First-principles data

Compound; Symmetry; System; Theory; Remark; Result
orthorhombic MgNiIr; Imma, no. 74; (101) facet, terminated by a half layer of Ni, with Mg beneath; r2SCAN meta-GGA; -; surface energy 1.8 J/m²
monoclinic La2ScAlO6; P21/c, no. 14; point defect N(O), 4e Wyckoff site, (x, y, z) = (0.33, 0.23, 0.04); DD-RSH-CAM; further charges may be stable; "ε(+3/+2) − Ev 2.10 eV; Ec − ε(+3/+2) 4.83 eV; ε(+2/0) − Ev 2.25 eV; Ec − ε(+2/0) 4.69 eV; ε(0/−1) − Ev 2.93 eV; Ec − ε(0/−1) 4.00 eV"
zinc-blende mercury sulfide; -; (100) facet, terminated by a half layer of Hg, with S beneath; r²SCAN+rVV10; -; outward displacement of the outermost Hg atoms relative to the slab centre -1.21 Å
orthorhombic thallium fluoride (TlF); Pbcm, no. 57; -; r²SCAN+rVV10; -; "electron affinity of the monolayer 2.13 eV; layer thickness z_max − z_min from atomic coordinates 3.20 Å; interlayer d-spacing of the bulk 6.05 Å; shortest interatomic distance between layers 3.66 Å"